First-principles data

Rb₂K₂Au₂O in Immm / DFT (r2SCAN) / effective mass of electrons along the crystallographic b axis 0.33 mₑ / electron effective mass along the c axis 0.44 mₑ / effective electron mass in the a direction 0.63 mₑ
C₂H₃O₇PU in P2₁/c / r2SCAN+rVV10 shifted to the HSE06 gap / static refractive index n(0) 1.71 / high-frequency relative permittivity 2.94 / refractive index n (λ = 589 nm) 1.74 / birefringence Δn at long wavelengths 0.100 / refractive-index anisotropy at 589 nm 0.096 / Abbe no. 44
SrIn₂TiF₈ in P2/m / r2SCAN+U+rVV10 / mean Bader effective charge QB of Sr 1.74 e / mean Bader effective charge QB of In 0.95 e / mean Bader effective charge QB of Ti 2.57 e / mean Bader effective charge QB of F -0.78 e
Nb₅Ge₃C in P6₃/mcm / DFT (r2SCAN) / imaginary part of the interband dielectric function at 3 eV 16 / imaginary part of the interband dielectric function at 5 eV 13
Sr₂CoPdO₅ in Cmc2₁ / r2SCAN+U shifted to the HSE06 gap / RI at 589 nm (along a) 3.00 / real part of the refractive index for E ∥ b at 589 nm 3.21 / refractive index at 589 nm for light polarized along c 2.46
GdICl₂ in C2/m / r2SCAN+rVV10 shifted to the HSE06 gap / E_onset (direct absorption, α = 1/μm) 4.62 eV / calculated absorption onset energy minus bandgap 0.27 eV / E_onset (direct absorption, α = 10/μm) 5.49 eV / 589 nm absorption coefficient due to k-conserving transitions 0.00 per μm / ideal solar cell efficiency for a 0.5 μm thick absorber with direct absorption only 0.0 %
Sc₅Ir₆In in Immm / DFT (r2SCAN) / elastic stiffness constant C44 98.2 GPa / elastic stiffness constant C55 73.0 GPa / elastic stiffness constant C66 98.1 GPa
C9H14N4NiS4 in P-1 / r2SCAN+rVV10 shifted to the HSE06 gap / E_onset (direct absorption, α = 1/μm) 3.40 eV / calculated absorption onset energy minus bandgap 0.12 eV / E_onset (direct absorption, α = 10/μm) 3.90 eV / 589 nm absorption coefficient due to k-conserving transitions 0.00 per μm / ideal solar cell efficiency for a 0.5 μm thick absorber with direct absorption only 1.4 %